Q: What does PBEsol give for BaCaMg (P4/nmm, #129)?
A: The ρ0λ within the basal plane is 17.99 10⁻¹⁶ Ω m², the c-axis resistivity–mean free path product is 33.76 10⁻¹⁶ Ω m², the Poisson's ratio (Hill) is 0.243, the aggregate compressional wave velocity VP is 3.234 km/s, the speed of sound (shear waves, polycrystal) is 1.884 km/s and the Debye temperature derived from elastic moduli is 182.6 K.

Q: What does r2SCAN give for YHfIn2 (P4/mmm, #123)?
A: The ρ0λ within the basal plane is 18.58 10⁻¹⁶ Ω m² and the c-axis resistivity–mean free path product is 11.09 10⁻¹⁶ Ω m².

Task: estimate the PBEsol result for LaScSe2 (R-3m, #166).
Answer: ρ0λ within the basal plane 14.13 10⁻¹⁶ Ω m² and c-axis resistivity–mean free path product 11.76 10⁻¹⁶ Ω m²

Task: estimate the PBEsol result for Lu2Rh3Ge (R-3m).
Answer: ρ0λ within the basal plane 22.34 10⁻¹⁶ Ω m², c-axis resistivity–mean free path product 6.583 10⁻¹⁶ Ω m², Poisson's ratio (Hill) 0.322, aggregate compressional wave velocity VP 4.557 km/s, speed of sound (shear waves, polycrystal) 2.333 km/s and Debye temperature derived from elastic moduli 304.4 K

Q: What does r2SCAN give for HfCuGa2 (P4/mmm, #123) (lattice parameters set to TaCuGa2 values)?
A: The ρ0λ within the basal plane is 16.44 10⁻¹⁶ Ω m² and the c-axis resistivity–mean free path product is 10.43 10⁻¹⁶ Ω m².

Task: estimate the r2SCAN result for TaNiSi (F-43m) (-2% biaxial strain in the (001) plane).
Answer: ρ0λ within the basal plane 9.073 10⁻¹⁶ Ω m², c-axis resistivity–mean free path product 10.38 10⁻¹⁶ Ω m², E(ε) − E(0) 11.66 meV atom⁻¹ and average in-plane stress (tensile positive) -6.423 GPa

Q: What does r2SCAN give for CaPdLiZn (R3m, #160)?
A: The ρ0λ within the basal plane is 10.93 10⁻¹⁶ Ω m² and the c-axis resistivity–mean free path product is 16.34 10⁻¹⁶ Ω m².

Q: What does PBEsol give for AlZr3 (P-6m2, #187) (lattice parameters set to MgZr3 values)?
A: The ρ0λ within the basal plane is 10.67 10⁻¹⁶ Ω m² and the c-axis resistivity–mean free path product is 12.92 10⁻¹⁶ Ω m².

Q: What does PBEsol give for HfZrCSe (R3m, #160)?
A: The ρ0λ within the basal plane is 66.69 10⁻¹⁶ Ω m², the c-axis resistivity–mean free path product is 108.4 10⁻¹⁶ Ω m², the Poisson's ratio (Hill) is 0.210, the aggregate compressional wave velocity VP is 5.915 km/s, the speed of sound (shear waves, polycrystal) is 3.584 km/s and the Debye temperature derived from elastic moduli is 471.1 K.

Task: estimate the r2SCAN result for Hf2ZrAg (P4/mmm).
Answer: ρ0λ within the basal plane 15.70 10⁻¹⁶ Ω m² and c-axis resistivity–mean free path product 25.01 10⁻¹⁶ Ω m²

Q: What does PBEsol give for LaTiIr2Ga (I-4m2, #119)?
A: The ρ0λ within the basal plane is 12.09 10⁻¹⁶ Ω m², the c-axis resistivity–mean free path product is 27.30 10⁻¹⁶ Ω m², the Poisson's ratio (Hill) is 0.434, the aggregate compressional wave velocity VP is 3.931 km/s, the speed of sound (shear waves, polycrystal) is 1.340 km/s and the Debye temperature derived from elastic moduli is 170.5 K.

Task: estimate the PBEsol result for SrPdRhGe2 (I-4m2, #119).
Answer: ρ0λ within the basal plane 11.96 10⁻¹⁶ Ω m², c-axis resistivity–mean free path product 17.00 10⁻¹⁶ Ω m², Poisson's ratio (Hill) 0.381, aggregate compressional wave velocity VP 3.898 km/s, speed of sound (shear waves, polycrystal) 1.710 km/s and Debye temperature derived from elastic moduli 215.8 K

Task: estimate the PBEsol result for SrMgCu2Si2 (P-3m1, #164).
Answer: ρ0λ within the basal plane 13.32 10⁻¹⁶ Ω m², c-axis resistivity–mean free path product 17.39 10⁻¹⁶ Ω m², Poisson's ratio (Hill) 0.221, aggregate compressional wave velocity VP 5.682 km/s, speed of sound (shear waves, polycrystal) 3.400 km/s and Debye temperature derived from elastic moduli 428.7 K

Task: estimate the r2SCAN result for PtCu2Al (P4/mmm, #123).
Answer: ρ0λ within the basal plane 8.194 10⁻¹⁶ Ω m² and c-axis resistivity–mean free path product 9.549 10⁻¹⁶ Ω m²

Task: estimate the PBEsol result for BaCu2Ga (R-3m, #166).
Answer: ρ0λ within the basal plane 10.89 10⁻¹⁶ Ω m² and c-axis resistivity–mean free path product 36.67 10⁻¹⁶ Ω m²

Q: What does PBEsol give for MgLuAu2Zn2 (P-3m1)?
A: The ρ0λ within the basal plane is 10.30 10⁻¹⁶ Ω m², the c-axis resistivity–mean free path product is 11.78 10⁻¹⁶ Ω m², the Poisson's ratio (Hill) is 0.337, the aggregate compressional wave velocity VP is 3.579 km/s, the speed of sound (shear waves, polycrystal) is 1.774 km/s and the Debye temperature derived from elastic moduli is 226.5 K.

Q: What does PBEsol give for YPd3P (I4mm, #107)?
A: The ρ0λ within the basal plane is 13.44 10⁻¹⁶ Ω m², the c-axis resistivity–mean free path product is 15.09 10⁻¹⁶ Ω m², the Poisson's ratio (Hill) is 0.356, the aggregate compressional wave velocity VP is 5.010 km/s, the speed of sound (shear waves, polycrystal) is 2.371 km/s and the Debye temperature derived from elastic moduli is 309.9 K.

Task: estimate the r2SCAN result for Pt (Fm-3m) (+1.5% biaxial strain in the (111) plane).
Answer: ρ0λ within the basal plane 4.001 10⁻¹⁶ Ω m², c-axis resistivity–mean free path product 3.189 10⁻¹⁶ Ω m², E(ε) − E(0) 5.236 meV atom⁻¹ and average in-plane stress (tensile positive) 3.889 GPa

Task: estimate the r2SCAN result for ordered LuW0.5Mo0.5 (P4mm, #99).
Answer: ρ0λ within the basal plane 10.87 10⁻¹⁶ Ω m² and c-axis resistivity–mean free path product 17.80 10⁻¹⁶ Ω m²

Task: estimate the PBEsol result for BaAuMg2Si (I4mm, #107).
Answer: ρ0λ within the basal plane 19.69 10⁻¹⁶ Ω m², c-axis resistivity–mean free path product 15.74 10⁻¹⁶ Ω m², Poisson's ratio (Hill) 0.265, aggregate compressional wave velocity VP 4.097 km/s, speed of sound (shear waves, polycrystal) 2.317 km/s and Debye temperature derived from elastic moduli 266.6 K

Task: estimate the PBEsol result for Y2NiAuC (P4/mmm) (on the lattice of Y2NiCuC).
Answer: ρ0λ within the basal plane 15.07 10⁻¹⁶ Ω m² and c-axis resistivity–mean free path product 7.561 10⁻¹⁶ Ω m²

Q: What does PBEsol give for LaN2 (I4/mmm, #139)?
A: The ρ0λ within the basal plane is 11.28 10⁻¹⁶ Ω m² and the c-axis resistivity–mean free path product is 5.770 10⁻¹⁶ Ω m².

Q: What does r2SCAN give for RuGe (R-3m, #166) (lattice parameters set to PtGe values)?
A: The ρ0λ within the basal plane is 7.389 10⁻¹⁶ Ω m² and the c-axis resistivity–mean free path product is 8.499 10⁻¹⁶ Ω m².

Q: What does PBEsol give for TaIrRhIn (I-4m2, #119)?
A: The ρ0λ within the basal plane is 47.65 10⁻¹⁶ Ω m², the c-axis resistivity–mean free path product is 15.45 10⁻¹⁶ Ω m², the Poisson's ratio (Hill) is 0.331, the aggregate compressional wave velocity VP is 4.858 km/s, the speed of sound (shear waves, polycrystal) is 2.441 km/s and the Debye temperature derived from elastic moduli is 324.5 K.